Computed values

[BLYP] Co₃Al (space group #71): average volume per atom = 12.0 Å³ per atom
[HSE06 hybrid DFT] H-LaBO₃: theoretical lowest direct band-gap energy E_dir = 6.537 eV